ordered YTa0.5Nb0.5O4 (space group P-1)
functional: SevenNet-0+D3(BJ) (machine-learned potential)
shear modulus (VRH average): 74.32 GPa
polycrystalline Young's modulus (Hill): 194.9 GPa
max. Γ phonon freq. (computed cell): 790.8 cm⁻¹

AgAl3 (space group C2/m), (001) surface, 4.8 Å film
functional: PET-OMAD-S (machine-learned potential)
surface energy γ: 0.85 J/m²

ordered W0.5Mo0.5N (space group P3m1), tantalum substitutional on molybdenum (site 1 of 2), doped with 12.5% tantalum
functional: GGA-PBE
electronic density of states near the Fermi level (within about 0.4 eV): 0.360 states/eV per atom

ordered Sn0.5Si0.5O2 (space group P21)
functional: GGA-PBEsol
atomic volume: 14.7 Å³/atom

Ge2P2Te (space group P-3m1), 2D slab, 1 layer thick
functional: DFT-LDA
remark: doubtful: it includes the strain energy of another functional's geometry
E_form: 0.20 eV/atom

hexagonal Na3Bi (space group P63/mmc)
functional: r2SCAN meta-GGA
a-axis length: 6.969 Å
length of lattice vector c: 5.601 Å
density: 3.919 g/cm³
average nearest-neighbour interatomic distance: 3.190 Å
separation of the closest pair of atoms: 3.141 Å
observed: a = 5.459 Å (Na3As type), density 3.7 g/cm³ (X-ray density)

In3P2As (space group P3m1)
functional: DFT-LDA
a-axis length: 4.166 Å
length of lattice vector c: 10.21 Å
density: 5.210 g/cm³
average nearest-neighbour interatomic distance: 2.536 Å
separation of the closest pair of atoms: 2.522 Å

wurtzite ZnS (space group P63mc), (10-10) surface, 16.4 Å film
functional: GGA-PBEsol
EA: 3.76 eV
observed: ZnS (cubic, F-43m): electron affinity 3.9 eV (298 K)